Simulation summary

According to CCSD(T)//ωB97X-D3(BJ), the gas-phase dissociative electron attachment e⁻ + GaF3 → GaF2⁻ + F (remark: not checked against measurements) has a thermochemical threshold Eth(0 K) of 2.35 eV. According to B2GP-PLYP-D3(BJ)//ωB97X-D3(BJ), the gas-phase ion-pair formation e⁻ + Si(OMe)3(OAc) → Si(OMe)2(OAc)⁺ + OCH3⁻ + e⁻ (remark: not checked against measurements) has a thermochemical threshold Eth(0 K) of 9.03 eV. At the CCSD(T)//ωB97X-D3(BJ) level, the OsH2⁺ + H + 2e⁻ channel in electron ionization of gaseous OsH3 (remark: not checked against measurements) shows a thermochemical threshold Eth(0 K) of 11.29 eV. At the B2GP-PLYP-D3(BJ)//ωB97X-D3(BJ) level, the gas-phase dissociative ionization e⁻ + CuCp(OH2) → Cu(OH2)⁺ + Cp + 2 e⁻ (remark: not checked against measurements) shows a thermochemical threshold Eth(0 K) of 9.28 eV. According to ωB97M-V//ωB97X-D3(BJ), the gas-phase dissociative ionization e⁻ + Ge2H6 → GeH2(GeH3) + H⁺ + 2 e⁻ (remark: not checked against measurements) has a thermochemical threshold Eth(0 K) of 16.91 eV. At the CCSD(T)//ωB97X-D3(BJ) level, the reaction PO(OH)(g) + e⁻ → PO⁺(g) + OH(g) + 2e⁻ (remark: not checked against measurements) shows a thermochemical threshold Eth(0 K) of 13.07 eV. According to PBE0-D3(BJ)//ωB97X-D3(BJ), the gas-phase dissociative electron attachment e⁻ + InMe(acac) → In(acac) + CH3⁻ (acac: acetylacetonato) (remark: not checked against measurements) has a thermochemical threshold Eth(0 K) of 0.81 eV. At the PBE0-D3(BJ)//ωB97X-D3(BJ) level, the gas-phase reaction e + LaS → S⁺ + La + 2e (remark: not checked against measurements; includes a large, rough spin-orbit shift; an atom's spin-orbit lowering may be too small) shows a thermochemical threshold Eth(0 K) of 16.17 eV. According to r2SCAN-D4//ωB97X-D3(BJ), the loss of Cl⁻ from WF3Cl3 on gas-phase electron attachment to leave neutral WF3Cl2 (remark: not checked against measurements) has a thermochemical threshold Eth(0 K) of -0.55 eV. According to PBE0-D3(BJ)//ωB97X-D3(BJ), the gas-phase dissociative electron attachment e⁻ + SnMe(OMe)2 → Sn(OMe)2 + CH3⁻ (remark: not checked against measurements) has a thermochemical threshold Eth(0 K) of 0.89 eV. At the CCSD(T)//ωB97X-D3(BJ) level, the gas-phase reaction e + PbCl → Pb⁺ + Cl + 2e (remark: not checked against measurements) shows a thermochemical threshold Eth(0 K) of 10.21 eV. At the PBE0-D3(BJ)//ωB97X-D3(BJ) level, the dissociative attachment process e + C2H4 → H + C2H3⁻ in the gas phase (parent molecule: ethylene) (remark: not checked against measurements) shows a thermochemical threshold Eth(0 K) of 4.03 eV. At the r2SCAN-D4//ωB97X-D3(BJ) level, the gas-phase dissociative electron attachment e⁻ + SiH3(OtBu) → SiH2(OtBu) + H⁻ (remark: not checked against measurements) shows a thermochemical threshold Eth(0 K) of 3.03 eV. According to PBE0-D3(BJ)//ωB97X-D3(BJ), the dissociative attachment process e + MoCl2(CO) → Cl + MoCl(CO)⁻ in the gas phase (remark: not checked against measurements; a ground state's spin is unsure) has a thermochemical threshold Eth(0 K) of 2.10 eV. At the r2SCAN-D4//ωB97X-D3(BJ) level, the CH3CF2⁺ + H + 2e⁻ channel in electron ionization of gaseous CH3CHF2 (parent molecule: 1,1-difluoroethane) shows a thermochemical threshold Eth(0 K) of 11.81 eV. At the CCSD(T)//ωB97X-D3(BJ) level, the gas-phase dissociative electron attachment e⁻ + PCl2(OiPr) → PCl(OiPr)⁻ + Cl (remark: not checked against measurements) shows a thermochemical threshold Eth(0 K) of 2.43 eV. At the B2GP-PLYP-D3(BJ)//ωB97X-D3(BJ) level, the gas-phase dissociative ionization e⁻ + Ta(NtBu)(NH2) → Ta(NtBu)⁺ + NH2 + 2 e⁻ (remark: not checked against measurements; spin-contaminated; a ground state's spin is unsure) shows a thermochemical threshold Eth(0 K) of 10.79 eV. At the PBE0-D3(BJ)//ωB97X-D3(BJ) level, the gas-phase dissociative ionization e⁻ + MgBr(OH) → MgBr⁺ + OH + 2 e⁻ (remark: not checked against measurements) shows a thermochemical threshold Eth(0 K) of 12.07 eV. According to r2SCAN-D4//ωB97X-D3(BJ), the dissociation of gas-phase TaF5(NH3) on electron capture into neutral F and a loose fragment complex of overall formula TaF4(NH3)⁻ (remark: not checked against measurements) has a thermochemical threshold Eth(0 K) of 5.50 eV. According to B2GP-PLYP-D3(BJ)//ωB97X-D3(BJ), the reaction AlHFCl(g) + e⁻ → AlFCl⁺(g) + H⁻(g) + e⁻ (remark: not checked against measurements) has a thermochemical threshold Eth(0 K) of 11.20 eV. At the CCSD(T)//ωB97X-D3(BJ) level, the reaction AsCl2(NCO)(g) + e⁻ → AsCl(NCO)⁺(g) + Cl⁻(g) + e⁻ (remark: not checked against measurements) shows a thermochemical threshold Eth(0 K) of 7.96 eV. According to PBE0-D3(BJ)//ωB97X-D3(BJ), the gas-phase dissociative electron attachment e⁻ + SiMe3(NMe2) → SiMe3⁻ + NMe2 (remark: not checked against measurements) has a thermochemical threshold Eth(0 K) of 3.12 eV. According to B2GP-PLYP-D3(BJ)//ωB97X-D3(BJ), the gas-phase dissociative ionization e⁻ + InF3(py) → InF3⁺ + pyridine + 2 e⁻ (py: pyridine) (remark: not checked against measurements) has a thermochemical threshold Eth(0 K) of 14.83 eV. At the ωB97M-V//ωB97X-D3(BJ) level, the loss of Cl⁻ from AlCl3 on gas-phase electron attachment to leave neutral AlCl2 (remark: not checked against measurements) shows a thermochemical threshold Eth(0 K) of 1.42 eV. According to PBE0-D3(BJ)//ωB97X-D3(BJ), the loss of F⁻ from SiF2(NH3) on gas-phase electron attachment to leave neutral SiF(NH3) (remark: not checked against measurements) has a thermochemical threshold Eth(0 K) of 3.03 eV. At the PBE0-D3(BJ)//ωB97X-D3(BJ) level, the MoCl(CO)2⁺ + Cl + 2e⁻ channel in electron ionization of gaseous MoCl2(CO)2 (remark: not checked against measurements; a ground state's spin is unsure) shows a thermochemical threshold Eth(0 K) of 11.93 eV. According to CCSD(T)//ωB97X-D3(BJ), dissociative electron ionisation of isolated IrBr(CO) (products: IrBr, CO⁺, 2 e⁻) (remark: not checked against measurements) has a thermochemical threshold Eth(0 K) of 16.47 eV. According to r2SCAN-D4//ωB97X-D3(BJ), the gas-phase dissociative electron attachment e⁻ + Sb(SiH3)3 → Sb(SiH3)2⁻ + SiH3 (remark: not checked against measurements) has a thermochemical threshold Eth(0 K) of 0.35 eV. At the ωB97M-V//ωB97X-D3(BJ) level, the gas-phase ion-pair formation e⁻ + FeF2(CO) → FeF(CO)⁺ + F⁻ + e⁻ (remark: not checked against measurements) shows a thermochemical threshold Eth(0 K) of 9.49 eV. At the CCSD(T)//ωB97X-D3(BJ) level, the gas-phase dissociative electron attachment e⁻ + SnMe(OH) → SnMe⁻ + OH (remark: not checked against measurements) shows a thermochemical threshold Eth(0 K) of 3.05 eV. According to ωB97M-V//ωB97X-D3(BJ), the gas-phase ion-pair formation e⁻ + ZnMePh → ZnPh⁺ + CH3⁻ + e⁻ (remark: not checked against measurements) has a thermochemical threshold Eth(0 K) of 10.23 eV. According to PBE0-D3(BJ)//ωB97X-D3(BJ), dissociative electron ionisation of isolated CuCl(PF3) (products: CuCl, PF3⁺, 2 e⁻) (remark: not checked against measurements) has a thermochemical threshold Eth(0 K) of 12.80 eV.